- hafnium vanadium arsenide Hf₆VAs₂ (P-62m), (10-10)-oriented surface, t_film = 6.4 Å: DFT (r2SCAN) electron work function 3.8 eV
- lanthanum platinum nitride La₂PtN₂ (I4/mmm), (001)-oriented surface, t_film = 12.6 Å: DFT (PBEsol) electron work function 2.5 eV